DFT results

We ran PBEsol on Pt3Mo (R-3m) and found that its incompressibility is 285 GPa.

We ran r2SCAN on Ni2PtIrW2 (P4mm) (on the lattice of W2CoPtNi2) and found that its incompressibility is 343 GPa.

We ran r2SCAN on AuAgK2S2 (C2/m) and found that its incompressibility is 20 GPa.

We ran PET-OMat-S (machine-learned potential) on Sn4AgAu (Imma) (remark: doubtful: it relaxed to a cell whose proportions differ from the given one's by over 8%) and found that its incompressibility is 52 GPa.

We ran SevenNet-l3i5 (machine-learned potential) on CoCu (Pmma) and found that its incompressibility is 196 GPa.

We ran PBEsol on W6Hf7O30 (P3) and found that its incompressibility is 109 GPa.

We ran PET-OMat-S (machine-learned potential) on Pt6Cu2Zn (Fmmm) and found that its incompressibility is 201 GPa.

We ran PET-OMat-S (machine-learned potential) on ZnFeHf2 (P4/mmm) and found that its incompressibility is 120 GPa.